DFT results

- MgCaGe [F-43m, no. 216]: vdW-DF-cx m_e* 0.34 mₑ
- ordered K0.5Li0.5S [P63/mmc, no. 194]: GW (G0W0@PBE) calculated lowest direct band-gap energy E_dir 2.695 eV
- In6Te2Se3S [Cm]: MACE-MPA-0+D3(BJ) (machine-learned potential) V/N 31.4 Å3/atom
- rock-salt YP [Fm-3m]: PBEsol density of states N(E) averaged over approximately E_F ± 0.2 eV 0.115 states/eV per atom
- MoSSe, nanosheet: PBE (remark: doubtful) conduction band minimum below the vacuum level 4.44 eV
- GeBiGaTe4 [R3m], +1% biaxial strain in the (0001) plane: rev-vdW-DF2 strain energy E_s 0.992 meV atom⁻¹, average in-plane stress (σ_xx + σ_yy)/2 (tensile > 0) 0.574 GPa
- Be2HgSTe2 [P3m1, no. 156]: PET-OMat-S (machine-learned potential) bulk modulus B 49 GPa
- CuAlNCl [R3m]: MS2 density of states N(E) averaged over approximately E_F ± 0.2 eV 0.445 states/eV per atom, Fermi velocity averaged over the Fermi surface 2.477 10⁵ m/s